With DFT-r2SCAN, we obtain for the (310) surface of EuAu2Hg (Cmcm) a surface energy per unit area of 0.6 J m-2.
With an independent-particle absorption spectrum (r²SCAN, shifted to HSE06's gap), we obtain for BaGe2O5 (Cmce) (gap: HSE06, wavelength: 589, thickness: 500) a calculated offset of the absorption edge above E_g of 0.30 eV, an optical constant n at 589 nm of 1.92 and a birefringence Δn at 589 nm of 0.031.
With DFT-r2SCAN, we obtain for Cu3Au-type HfIr3 a theoretical density of 20.47 g/cm3, an E_compound − E_competing phases of -129 meV atom⁻¹, a cohesive energy E_c of 7.78 eV per atom and a DOS at the Fermi level of 0.66 per eV per atom.
Calculations on a Vac_N^{0} center in Ti3SiN (No. 63) (N-rich limit) with DFT-r2SCAN yield a formation energy of 4.7 eV.
With DFT-r2SCAN, we obtain for Pr2Ni12As7 (No. 174) a theoretical density of 8.55 g/cm3, an E_compound − E_competing phases of 14 meV atom⁻¹ and a DOS at the Fermi level of 0.47 per eV per atom.
Calculations on Y8Si7O25(SO3) (No. 8) with r²SCAN0 yield a theoretical density of 4.11 g/cm3 and an E_compound − E_competing phases of 65 meV atom⁻¹.
With DFT-PBEsol, we obtain for Mg32MnPt16Sn15 (No. 42) a theoretical density of 7.73 g/cm3, an E_compound − E_competing phases of 28 meV atom⁻¹ and a DOS at the Fermi level of 0.19 per eV per atom.
Calculations on TiCoNi2 (No. 38) with DFT-r2SCAN yield an elongation ratio of the Wulff shape of 1.002, an ECS flatness of 1.04, an area-averaged γ of the equilibrium crystal shape (ECS) of 2.59 J m-2, a nanoparticle formation energy (size 5 nm) of -0.114 eV per atom and a sphericity (Wulff construction) of 0.96.
Calculations on Y2SnSe (No. 141) with DFT-r2SCAN yield a B_0 of 65 GPa.
Calculations on Sc3S2 (No. 166) with DFT-PBEsol yield an E_f of -1.6 eV per atom.
With DFT-r2SCAN, we obtain for Sc2Mg2Co (No. 139) an E_f of -0.2 eV per atom.
With r²SCAN+rVV10, we obtain for PaZr2 (151) (No. 63) a surface energy per unit area of 2.0 J m-2.
Calculations on Pb15CrTe16 (No. 229) with HSEsol yield a magnetization M of 0.1 μB/atom.
Calculations on ThTiO4 (No. 141) with r²SCAN+rVV10 yield a theoretical density of 6.43 g/cm3, an E_compound − E_competing phases of 57 meV atom⁻¹ and a cohesive energy E_c of 7.53 eV per atom.
With DFT-r2SCAN, we obtain for DyReB4 (Pbam) a mean atomic volume of 10 Å³ per atom.
Calculations on a Be_i center in Nd3SbTe2 (No. 71) with r²SCAN+rVV10 (remark: 4f moments left out) yield a binding energy (BE) of one additional Be atom of -2.04 eV, a lattice volume expansion due to a single beryllium interstitial of 5.9 Å³ and a difference in total cell magnetic moment (with minus without one interstitial Be atom) of 0.00 μB.